Task: estimate the DFT (PBEsol) result for Li2SiSe2S (space group Cmc21).
Answer: ΔHf -0.92 eV atom⁻¹

Q: What does r2SCAN50 give for Lu_Y in Y6IrO12 (space group R-3) (substituted fraction x = 1/12)?
A: The calculated E_LUMO − E_HOMO is 5.681 eV, the net spin magnetization integrated over the cell is 6 μ_B and the largest atomic spin magnetic moment is 1.445 μ_B.

Q: What does r2SCAN+D3(BJ)-ATM give for SnTeS4 (space group P2/m)?
A: The volume is 24.1 Å³/atom.

Task: estimate the rVV10 result for Pb_i⁰ in PbBrI (space group R-3m) (24-atom simulation cell, with respect to the elemental phases).
Answer: defect formation enthalpy ΔHf 1.64 eV

Q: What does r2SCAN+SOC give for a sheet of MoReSe4 (space group Pmmn) (2-layer)?
A: The work function Φ is 4.32 eV.

Q: What does PBEsol+DMFT give for Co2NiAl3 (space group Cmmm)?
A: The maximum long-time d-shell magnetic moment in the paramagnetic phase is 0.281 μ_B, the largest instantaneous d-electron local moment is 1.337 μ_B and the quasiparticle mass enhancement is 1.482.

Q: What does hybrid DFT (HSE06) give for I_Br⁰ (2-fold site) in Zn3AsBr2I (space group Pm) (28-atom simulation cell, with respect to the elemental phases) (remark: doubtful: it includes the strain energy of another functional's geometry)?
A: The defect formation enthalpy ΔHf is 0.50 eV.

Task: estimate the vdW-DF-C09 result for RhPt8 (space group I4/mmm) (remark: doubtful: it includes the strain energy of another functional's geometry).
Answer: ΔHf 0.00 eV atom⁻¹